Computed values

Formula & Case & Theory & Remark & E$_b$,n (classical, CC diagram, q = -2 before capture) [eV] & Marcus barrier for conduction-band electron capture by the -2 charge state [eV] & ΔE$_b$ for h⁺ capture (Marcus), initial charge state -3 [eV] \\
\hline
α-quartz SiO$_2$ & $\mathrm{N_{i}}$, net spin moment: 1 μB for charge -2, 0 μB for charge -3, metastable defect configuration for charge -2 & HISS & one charge is never the lowest (negative U); an unsure charge correction; one vibration describes it poorly; such barriers missed their lab check, and real ones can be far lower & 0.00 & 0.01 & 1.72 \\